DFT results

compound; system; functional; remark; result
In at the Σ11 (113)[1-10] symmetric tilt grain boundary in fcc Rh; one solute atom per 0.84 nm²; r2SCAN; not checked against measurements; E_seg^FS (substitutional site in bulk Rh → most stable site on either fracture surface, negative = bound) -1.50 eV
Cu at the Rh(111)/TaN(0001) coincidence interface with N-terminated WC-type TaN; one solute per 1.00 nm² of interface, lattice-matched at 16:13 surface cells with a 13.9° twist, mismatch strain of 1.5% and 1.5% taken up by TaN; r2SCAN; "not checked against measurements; an idealized interface, with no sites tried inside the TaN; the host has moments that may be an artifact; the fracture surfaces are metastable"; ΔE_seg (free surface) for a solute moving from a bulk Rh substitutional site onto the TaN fracture surface, negative if bound 0.21 eV